First-principles data

Ba2PbS3 in P-3m1, P3m1 order with 33% unlike pairs
functional: DFT-LDA
remark: doubtful: it includes the strain energy of another functional's geometry
relative energy vs. the P-3m1 ordering with 33% heteroatomic pairs: -0.056 meV atom⁻¹